First-principles data

a-La2O3, reaction La-O + H2 → La-H + H-O of one molecule with one La-O bond, one typical reaction site, bond length 2.31 Å, first shell of the attacked La: 5 O, of the leaving O: 4 La at 98°, 103° and 124° to the bond; r2SCAN+rVV10 (remark: a learned potential made the glass; other bonds change too); ZPE(pre-reaction complex) − ZPE(free molecule) − ZPE(empty glass): 0.18 eV